Calculated properties

* the reaction CH3C* → CH2C* + H* on Al/Cu-terminated η2-CuAl(001) (axes b < c < a): harmonic transition-state theory on rev-vdW-DF2 (remark: this method missed its lab check on barriers) base-10 logarithm of the forward reaction rate constant in s⁻¹ at 200 °C 0.0, base-10 logarithm of the forward reaction rate constant in s⁻¹ at 300 °C 2.1, base-10 logarithm of the forward reaction rate constant in s⁻¹ at 400 °C 3.6, log10 of the reverse rate constant in s⁻¹ at 300 °C, per site at unit coverages 5.3
* gas-phase dissociative ionization e⁻ + Pd(NH2)(hfac) → Pd(hfac)⁺ + NH2 + 2 e⁻, hfac: hexafluoroacetylacetonato: PBE0-D3(BJ)//ωB97X-D3(BJ) (remark: not checked against measurements) thermochemical onset at 0 K 10.72 eV
* distorted form of the adsorbate-free c-TaN(100) surface, surface Ta atom (bonded to 5 N, and to Cl and Mo of the adsorbate; 0.5 Å below the adsorbate-free surface's top heavy atom; one of 2 alike) beside reacted MoOCl4 (split into Cl4Mo (on N and Ta) and O (on Ta)), adsorbate coverage of 0.65 per nm²: r2SCAN ΔSCF on r2SCAN+rVV10 geometries (remark: its lab check passed, but had no case like this; the thin slab distorts; the surface is metastable, as it has a lower form; the slab is probably too thin, so it may be 0.4 eV off; its calibration, in a metal, may not carry over; other products may be lower) Ta 4f7/2 binding energy (referenced to the Fermi level, calibrated to one measured line) 24.09 eV
* rutile (titanium dioxide), substitutional palladium on the titanium site (Pd_Ti), charge -2, spin 1, about D2h symmetry, nucleus: Ti with 6 O at 1.86 to 2.00 Å, 3.57 Å from the atom with the most spin, mean of 4 alike: DFT-HSE06 (remark: hardly checked against measurements for such a metal; much of the isotropic part may be the PAW potential's error; the orbital term is left out, and may be large) isotropic hyperfine parameter a for ⁴⁷Ti 0.83 MHz
* the gas-phase reaction TiCl(OMe)3 → Ti(OMe)3 + Cl: a collision-limit estimate on r2SCAN-D4//PBE0-D3(BJ) (remark: not checked against measurements) upper bound on log10(k∞/s⁻¹) at 200 °C -31.2, upper bound on log10(k∞/s⁻¹) at 300 °C -22.7, upper bound on log10(k∞/s⁻¹) at 400 °C -16.7
* hydroxylated wurtzite ZnO(0001) (5.6 bridging OH nm⁻²), reaction O-H* + Ta(NMe2)5 → O-Ta(NMe2)4* + HNMe2 (first ligand exchange), surface supercell of 1.08 nm²: HSE06-D3(BJ)//r2SCAN+rVV10 (remark: not checked against measurements; the polar slab has an unscreened field) binding energy before reaction (negative if bound) -1.65 eV, reaction energy from separated reactants to separated products -0.50 eV, reaction energy for the lowest-energy site found, between separated reactants and separated products -2.75 eV, product-complex energy relative to the separated reactants (products adsorbed, not yet desorbed) -1.39 eV, energy required to desorb the gaseous product 0.89 eV
* Sc silicate Sc-O scission by OH⁻ (Sc(OH)2(H2O)-OSi(OH)3 cluster, aqueous phase), 1 M etchant, +3 explicit H2O, hydrolytic cleavage: LC-ωPBE-D3(BJ)/SMD//B3LYP-D4 (remark: this method missed its lab check; the change with temperature is unreliable; the metal has fewer neighbors than in many solids, so may react far more easily than its film; the metal may hold too few waters; ωB97M-V's barriers on metals are below measured ones; forms with a further bridge, which can be much lower, were left out) decadic logarithm of the Eyring–Polanyi rate per bond in s⁻¹ at 80 °C with etchant at 1 mol dm⁻³ 6.6
* hexagonal lanthanum oxide, germanium–germanium complex (Ge_La–Ge_La), lowest-energy configuration for each charge state: DFT-r2SCAN (remark: the pair may not be bound; not checked against measurements) algebraically smallest eigenvalue of Pij, the elastic dipole tensor, in the +2 charge state with EF at the valence-band edge (positive if the crystal expands) -27.1 eV, intermediate principal value of the elastic dipole tensor (positive = expansive) for charge state +2, Fermi level at the VBM -5.8 eV, P_max(q = +2, EF = E_VBM), largest eigenvalue of the elastic dipole tensor (positive = expansion) 6.5 eV
* gaseous ZrCl2(NEt2), name: dichloro(diethylamido)zirconium: binary-encounter-Bethe (BEB) theory on G0W0 levels//ωB97X-D3(BJ) (remark: not checked against measurements) electron-impact total ionization cross section (TICS) at 8 eV 0.171 Å², electron-impact total ionization cross section (TICS) at 10 eV 0.605 Å², electron-impact total ionization cross section (TICS) at 12 eV 1.39 Å², electron-impact total ionization cross section (TICS) at 15 eV 4.56 Å², electron-impact total ionization cross section (TICS) at 20 eV 10.5 Å², electron-impact total ionization cross section (TICS) at 30 eV 18.5 Å²
* the gas-phase protolysis Ta(CH3O)2(OH)3 + H2O → Ta(CH3O)(OH)4 + CH3OH: PW6B95-D3(BJ)//ωB97X-D3(BJ) (remark: the same calculation in ωB97M-V missed its lab check on activation energies; the saddle lies below the separated products) singlet TS enthalpy relative to isolated reactants (T = 298 K) -2.2 kJ/mol
* the reaction (CH3)2NNH2* → CH3N(CH2)NH2* + H* on Rh(111) precovered with 1.9 (MeCp) per nm², 1.57 nm² cell: r2SCAN+rVV10//rev-vdW-DF2 (remark: the same calculation in rev-vdW-DF2 missed its lab check on clean surfaces' barriers; the slab's lower magnetic state isn't used) activation energy from the adsorbed reactant 0.69 eV
* the gas-phase dissociative ionization e⁻ + Rh(NMe2)2 → Rh(NMe2) + NMe2⁺ (rearranged) + 2 e⁻: CCSD(T)//ωB97X-D3(BJ) (remark: not checked against measurements) thermochemical onset at 0 K 8.71 eV
* h-BN [P63/mmc], B on N's site next to C on N's site, at the measured lattice, charge 0, spin 1/2, about C1 symmetry, nucleus: B with 2 N at 1.43 to 1.45 Å and 1 C at 1.54 Å, 2.56 Å from the atom with the most spin: DFT-HSE06 (remark: in a test radical the isotropic part was over 25% off the all-electron value) boron-11 hyperfine tensor eigenvalue closest to zero 9.22 MHz, intermediate-magnitude principal value of A(¹¹B) 10.2 MHz, ¹¹B hyperfine tensor eigenvalue of largest magnitude 15.8 MHz, part of the ¹¹B hyperfine constant a_iso due to core-electron spin polarization -1.79 MHz
* hexagonal Pd2Si (palladium silicide) [P-62m], zinc diffusion via vacancies, substitutional on the Pd site, paired with V_Pd: PBEsol on r2SCAN geometries (remark: not checked against measurements) solute–vacancy binding energy (positive = attractive) 0.08 eV
* reaction Ru(cod)(CO)3* → Ru(cod)(CO)2* + CO* on Ru(0001) precovered with 10.1 H per nm², 1.59 nm² cell, cod: 1,5-cyclooctadiene: RPBE//rev-vdW-DF2 (remark: a bond is so stretched that an adsorbate may be little more than its pieces; a ligand is bound by another atom than usual; the search may have missed a lower arrangement of the layer; the top lies below the separated reactants or products) activation energy from the adsorbed reactant -0.01 eV
* gas-phase proton-transfer reaction MoCl3F2 + HF → MoCl2F3 + HCl: transition-state theory with Eckart tunneling on ωB97M-V//ωB97X-D3(BJ) (remark: this method missed its lab check on rates; overstated, as the saddle lies below the reactants) log10 k_HPL at 100 °C (k in cm³/molecule/s) -12.6, log10 k_HPL at 200 °C (k in cm³/molecule/s) -12.7, log10 k_HPL at 300 °C (k in cm³/molecule/s) -12.8, log10 k_HPL at 400 °C (k in cm³/molecule/s) -12.8
* clean W(110), O atom (in C11H10Co2O5; bonded to C, and to 2 W of the surface) of the adsorbed product of the step CCTBA → CO* + C11H10Co2O5* (CCTBA dissociates at its Co-C bond), adsorbate coverage of 0.88 per nm²: RPBE ΔSCF on r2SCAN+rVV10 geometries (remark: not checked against measurements; the product may have lower forms) ΔEB(O 1s) + Φ(adsorbate-free surface), relative to gaseous Co2(CO)6(HC≡CtBu), O bonded to C -3.18 eV
* orthorhombic HfO2 (hafnium oxide) [Pca21], substitutional rhenium on the hafnium site (Re_Hf), under the most favourable growth conditions for the dopant, Δμ_Re = 0 eV and Δμ_Hf = -6.41 eV relative to the elemental phases: r2SCAN with HSE06 band edges (remark: not checked against measurements) charge-state -4 formation energy (EF at the VB maximum) 20.56 eV
* a-In–Ga–Zn–O with cation ratio In:Ga:Zn = 3:1:2, Zn atom (bonded to 5 O; 3.29 Å from the defect) at interstitial H (charge -1; as a hydroxyl; nearest metals In at 2.5 Å, In at 2.6 Å, Zn at 2.6 Å, Zn at 2.7 Å and Zn at 2.7 Å): HSE06 on r2SCAN geometries (remark: such values missed their lab check; a learned potential made the glass; metals trap two of the electrons, and in HSE06 such forms are almost never as stable as charge +1; includes a lasting rearrangement of the glass) ⁶⁷Zn C_Q 24.1 MHz
* a-GeS2, reaction S-S + H2O → S-OH + H-S of one molecule with one S-S bond, one bond chosen as typical (2.02 Å), attacked S coordinated by 1 S and 1 Ge, leaving S by 1 S and 1 Ge, angle to the bond 105°: rev-vdW-DF2 on r2SCAN+rVV10 geometries (remark: the same calculation in r2SCAN+rVV10 missed its lab check on reaction energies; a learned potential made the glass) energy of the product minus that of the free molecule plus the empty glass 0.64 eV
* a-In–Ga–Zn–O with cation ratio In:Ga:Zn = 1:4:1, O atom (neighbours Ga at 1.85 Å (which has 4 O), Ga at 1.88 Å (4 O), Ga at 1.89 Å (5 O); 3.83 Å from the defect) at an O vacancy (charge +2; the missing O was bonded to 1 In and 2 Ga; nearest metals Ga at 2.1 Å, In at 2.1 Å, Ga at 2.6 Å, Ga at 3.0 Å and In at 3.5 Å): HSE06 ΔSCF on r2SCAN geometries (remark: not checked against measurements; a learned potential made the glass; without the cell's charged background, about 0.2 eV higher per unit of positive charge) oxygen 1s core-level binding energy minus its mean value in the film without defects 0.66 eV
* orthorhombic HfSi2 (hafnium disilicide) [Cmcm], unsupported (010) film with a thickness of 2.43 nm, made, atomic layers: 16, termination: Si on Hf (both surfaces), as-cut outer layer spacing: 2.10 Å: RPBE on rescaled r2SCAN geometries density of states at the Fermi level 0.297 states/(eV atom)
* non-crystalline In-Zn oxide of metal composition In:Zn = 1:2, In atom (bonded to 5 O; 2.86 Å from the defect) at an O vacancy (charge +2; the missing O was bonded to 1 In and 3 Zn; nearest metals Zn at 2.0 Å, Zn at 2.1 Å, Zn at 2.5 Å, In at 2.8 Å and In at 2.9 Å): HSE06 on r2SCAN geometries (remark: such values missed their lab check, which had only other elements; a learned potential made the glass; includes a lasting rearrangement of the glass; the sign means little, as η is near 1) ¹¹⁵In NMR quadrupolar coupling parameter C_Q -171 MHz
* 4H-silicon carbide, vacancy–hydrogen complex (V_C–H_i), C site with quasi-cubic stacking, spin magnetic moments of 1 μB in the +2 charge state and 0 μB in the +1 charge state, with the +2 state in a metastable atomic configuration: DD-r2SCAN + one-dimensional multiphonon theory with HSE06 coupling (remark: one charge is never the lowest (negative U); such values missed their lab check badly, and real capture can be far faster) direct multiphonon hole capture cross-section at 300 K, charge state +1 3.5e-17 cm²
* surface obtained by adding 3.4 HBr units per nm² to clean Si(100) with p(2×2) dimer buckling, recoil ejection of SiBr from the surface, SiBr recoiling as a unit along the outward normal, bound to the surface by 3 Si–Si bonds, its Si initially 2.07 Å below the uppermost atom, 1.18 nm² supercell at 0 K: r2SCAN+rVV10 on r2SCAN geometries (remark: the same calculation in r2SCAN missed its lab check on differences between elements' cohesive energies) unrelaxed binding energy of SiBr (cost of removal as a neutral unit, all atoms fixed) 6.66 eV
* alpha-alumina, yttrium–zirconium complex (Y_Al–Zr_Al), -1 charge state, S = 1, near-C1 symmetry: PBEsol on HSE06 geometries net spin magnetization summed over all Al sites 0.07 electrons, net spin magnetization summed over all O sites 0.57 electrons, net spin magnetization summed over all Y sites 0.34 electrons, net spin magnetization summed over all Zr sites 1.02 electrons
* GaAs (gallium arsenide), carbon–vacancy complex (C_As–V_As), net magnetization 1 μB (q = -1), 0 μB (q = -2): DFT-r2SCAN (remark: one charge is never the lowest (negative U); the pair isn't bound at some charges) configuration coordinate displacement ΔQ for the -1/-2 transition 9.73 amu^½ Å, maximum ionic displacement between the -1 and -2 charge states 0.70 Å
* amorphous SiO2 with a surface OH density of 4.1 nm⁻², reaction O-H* + O-SiHMe(OEt)* → (O)2SiHMe* + EtOH (later ligand exchange; following O-H* + SiHMe(OEt)2 → O-SiHMe(OEt)* + EtOH; the grafted Si is bonded to one O of the surface), simulation cell of area 1.45 nm²: r2SCAN+rVV10 (remark: this method missed its lab check on barriers; one patch of a glass that a learned potential made; the reference surface relaxed to a lower form) energy barrier 1.39 eV, reverse activation barrier Ea,r with respect to the adsorbed products 0.96 eV
* product complex of the gas-phase ligand exchange PtH(MeCp)(CH3)2 + AlH3 → PtH2(MeCp)(CH3) + AlH2(CH3), total electron spin 0: PBE0-D3(BJ)//ωB97X-D3(BJ) (remark: not checked against measurements) ΔH(298 K) relative to separated reactants -124.0 kJ/mol
* cubic C (carbon) [Fd-3m], rhenium substitutional (Re_C), +1 charge state with 2 unpaired e⁻, excluding scattering by free carriers: r2SCAN + T-matrix and Boltzmann transport (remark: this method missed its lab check on dopants that give free carriers; leaves out scattering by the defect's spin or reorientation) concentration of defects at which the phonon thermal conductivity at 300 K falls by 10% 1.2e+18 cm^-3, concentration of defects at which the phonon thermal conductivity at 300 K falls by 50% 1.5e+19 cm^-3
* (10-10) surface of β-Si3N4 bearing 4.5 NH2 and 4.5 NH per square nanometer, band of the antisymmetric C-H stretch of CH3 bonded to Si (6 modes per cell) at the reacting site after the step N-H* + SiMe3(NMe2) → N-SiMe3* + HNMe2, simulation cell of 1.3 nm²: rev-vdW-DF2 (remark: the product may have lower forms) average interatomic distance in the bonds that stretch 1.103 Å
* aqueous cleavage of the Si-C bond of Si(OH)2F-CH2SiH3 (a cluster model of SiC or SiCO) by OH⁻ with N(CH3)4⁺, 3 extra explicit H2O, [preassociated etchant] = 1 M, associative mechanism: ωB97M-V/SMD//B3LYP-D4 (remark: this method missed its lab check) effective activation Gibbs energy at 25 °C (maximum rise above the lowest preceding minimum, reactants included) 114.6 kJ/mol, log10(k_Eyring/s⁻¹) per bond at 25 °C with 1 mol/L pre-associated etchant -7.3